Computed values

PET-OMat-S (machine-learned potential) gives CrCo<sub>8</sub> (space group I4/mmm) a lowest optical-branch frequency at the BZ center (negative for an imaginary mode) of 169.3 cm⁻¹.
PET-OMat-S (machine-learned potential) predicts that hcp Cd (space group P6<sub>3</sub>/mmc) (P = 6 GPa) has a lowest optical-branch frequency at the BZ center (negative for an imaginary mode) of 73.53 cm⁻¹.